Formula  Case  Method  Remark  QCC C_Q for Zn-67 [MHz]
a-InGaZnO<sub>4</sub> (low density, 4.75 g/cc)  Zn atom (bonded to 3 O at 1.88 Å), defect-free, quenched sample 1  LAK on r²SCAN geometries  such values missed their lab check; a learned potential made the glass  55.1